dissociation of aqueous [Pt(C2H3N3)(H2O)3]²⁺ into [Pt(C2H3N3)(OH)(H2O)2]⁺ and H⁺, ligand, in any protonation state: 1,2,4-triazole; LC-ωPBE-D3(BJ)/SMD//B3LYP-D4 with no outer waters and a literature proton hydration energy (remark: the same calculation in ωB97M-V/SMD missed its lab check; the method's mean absolute error on like measurements is 4.1 log units); pKa at 25 °C 0.9
one Hf atom on a free-standing octahedral (1T) TiS2 monolayer missing one S atom from its upper face, relaxed adsorption geometry, approach from above; r2SCAN+rVV10 (remark: the atom pulls one of the sheet's from its place); Bader charge of Hf 1.70 e; shortest Hf-S distance 2.34 Å; shortest Hf-Ti distance 2.87 Å
bare Ag(111) surface, ordered monolayer of the amine C8H19N (R-NH2 → RNH2*, R = octyl); BEEF-vdW on rev-vdW-DF2 geometries (remark: not checked against measurements; a small difference, which magnifies errors; at one density or more, not every molecule is bonded to the surface); reaction energy per added molecule (on going from 3.97 to 4.63 per nm², negative if favourable) -0.4 eV; reaction energy per added molecule (on going from 4.63 to 5.56 per nm², negative if favourable) -0.9 eV
MgO (Fm-3m), C on O's site, net spin 3 μB at charge +1 and 2 μB at charge 0; HISS (remark: the carrier changes its orbital on the way; from an extrapolated curve; such barriers missed their lab check, and real ones can be far lower); classical capture barrier from the configuration-coordinate curves (electron capture at charge +1) 2.11 eV